At the transition-state theory on optB88-vdW//r2SCAN+rVV10 level, the reaction N-H* + MoCl5 → N-MoCl4* + HCl on AlN(0001) with 3/4 ML NH2 and 1/4 ML NH3 on the top-layer Al atoms (1.00 nm² slab cell, gas phase at 10 Pa) (remark: not checked against measurements; other bonds change too; the polar slab has an unscreened field) shows an activation energy from the local Arrhenius slope for gaseous product desorption at 250 °C of 0.39 eV and a 250 °C desorption rate constant of the gaseous product, as log10(k/s⁻¹) of 10.7.
At the transition-state theory on r2SCAN+rVV10 level, the reaction Ru(C6H6)(chd·H)* + H2 → Ru(chd·H)(H2)* + C6H6 (with the co-reactant's H-H bond parted) on amorphous Si3N4 with 4.3 NH2 and 4.3 NH per nm², carrying the product of N-H* + Ru(C6H6)(chd) → N-Ru(C6H6)(chd·H)* (1.16 nm² cell, gas at 10 Pa) (remark: not checked against measurements; its edge-sharing tetrahedra may be unusually reactive; one patch of a glass that a learned potential made; the precursor's own reaction is doubtful; the slab has a lower form) shows an activation energy from the local Arrhenius slope for gaseous product desorption at 250 °C of 0.88 eV, a log₁₀ of the Arrhenius prefactor for desorption of the gaseous reaction product, in s⁻¹, at 250 °C of 16.3 and a 250 °C desorption rate constant of the gaseous product, as log10(k/s⁻¹) of 7.8.